{"formula": "monoclinic Pd2Au3Ag", "sg": "C2/m", "xc": "SevenNet-0 (machine-learned potential)", "remark": "without LO-TO splitting", "ω_max(Γ) [cm⁻¹]": 152}
{"formula": "GaSe", "case": "free-standing 2D crystal", "xc": "PBEsol", "ionization potential [eV]": 5.87}
{"formula": "orthorhombic TiVWN3", "sg": "Amm2", "case": "(010) surface, film 7.1 angstroms in thickness", "xc": "PBE", "work function φ [eV]": 4.11}
{"formula": "monoclinic ordered In0.5Ga0.5Te", "sg": "Pm", "case": "Te_In^× (site 1 of 3), supercell size: 24 atoms", "xc": "PBEsol", "average outward relaxation of the first-neighbor shell around the defect [Å]": 0.061, "largest displacement magnitude among host-lattice atoms [Å]": 0.090}